First-principles data

formula	space group	case	functional	remark	result
Al3Cu2	P-3m1	freestanding nanowire (growth direction [2-1-10], diameter 0.74 nm), 12 atoms/cell, cell formula Al7Cu5	r2SCAN	partly reconstructed from the ideal cut	g(EF), electronic density of states per atom at the Fermi level 0.320 states/(eV atom)
ruthenium monoaluminide	Pm-3m	Rh randomly substituted for Ru, concentration 50% on the ruthenium sublattice, 25.0 per 100 sites overall	PBEsol	-	g(EF), electronic density of states per atom at the Fermi level 0.41 states/(eV atom)
trinickel aluminide	Pm-3m	randomly located nickel vacancy defects (V_Ni), 2.9 per 100 lattice sites, i.e. 4% of the Ni sublattice, ferromagnetic initialization	r2SCAN on PBEsol geometries	any ferromagnetism of this host is weak, and may not be real; this functional tends to overestimate metals' moments	g(EF), electronic density of states per atom at the Fermi level 0.58 states/(eV atom)
AuAl2	Fm-3m	free-standing 0.83 nm diameter [100] nanowire, 18 atoms per repeat, as Al12Au6	RPBE on rescaled r2SCAN geometries	-	g(EF), electronic density of states per atom at the Fermi level 0.511 states/(eV atom)
CuAl2	I4/mcm	randomly placed Sb atoms on Al sites, 11.9 per 100 lattice sites, or 18% of the Al sites	PBEsol	not fully relaxed	g(EF), electronic density of states per atom at the Fermi level 0.28 states/(eV atom)
diplatinum silicide	I4/mmm	freestanding (112) thin film (t = 1.22 nm), number of atomic layers N = 6	PBEsol + non-self-consistent spin-orbit coupling on rescaled r2SCAN geometries	-	g(EF), electronic density of states per atom at the Fermi level 0.308 states/(eV atom)
AlOs	Pm-3m	freestanding (110) thin film (t = 2.97 nm), number of atomic layers N = 14	PBEsol on rescaled r2SCAN geometries	-	g(EF), electronic density of states per atom at the Fermi level 0.726 states/(eV atom)
copper	Fm-3m	F randomly substituted for Cu, 12.0 defects per 100 lattice sites	r2SCAN on PBEsol geometries	the lattice partly rebuilt itself on relaxing	g(EF), electronic density of states per atom at the Fermi level 0.24 states/(eV atom)
Al3Ir	P6_3/mmc	freestanding (10-10) thin film (t = 1.2 nm), 10-layer slab, Al-terminated on both sides	PBEsol + non-self-consistent spin-orbit coupling on rescaled r2SCAN geometries	partly reconstructed from the ideal cut	g(EF), electronic density of states per atom at the Fermi level 0.341 states/(eV atom)
iridium	Fm-3m	Cl randomly substituted for Ir, 2.9 defects per 100 lattice sites	LDA on PBEsol geometries	-	g(EF), electronic density of states per atom at the Fermi level 0.90 states/(eV atom)
Al3Ru2	I4/mmm	atomic site-swapping disorder, S = 0.50, where S = 1 is full order and S = 0 a random alloy, magnetic moments started ferromagnetic	PBEsol	a cell changed shape, which a film might not allow; relaxed without spin	g(EF), electronic density of states per atom at the Fermi level 0.50 states/(eV atom); energy per atom relative to the perfect crystal 0.268 eV atom⁻¹
cobalt disilicide	Fm-3m	Ag randomly substituted for Co, concentration 36% on the cobalt sublattice, 12.1 per 100 sites overall	PBEsol	-	g(EF), electronic density of states per atom at the Fermi level 0.28 states/(eV atom)
non-crystalline Ru60Mo15N25	-	amorphized by a melt-quench cycle	r2SCAN on PBEsol geometries	a learned potential made the glass	total DOS per atom at the Fermi energy 0.71 states/(eV atom)
elemental ruthenium	P6_3/mmc	Mo randomly substituted for Ru, 3.1 defects per 100 lattice sites	PBEsol	-	g(EF), electronic density of states per atom at the Fermi level 0.83 states/(eV atom)
molybdenum	Im-3m	Ga randomly substituted for Mo, 3.0 defects per 100 lattice sites	LDA on PBEsol geometries	-	g(EF), electronic density of states per atom at the Fermi level 0.57 states/(eV atom)
nickel monosilicide	Pnma	freestanding (100) thin film (t = 1.28 nm), 20 atomic layers, Si termination top and bottom, bulk-truncated d12(Si–Ni) = 0.87 Å, ordered Cl adatoms (5.4 nm⁻²) on the top face only	RPBE on rescaled r2SCAN geometries	-	DOS at EF per conductor atom 0.423 states/(eV atom)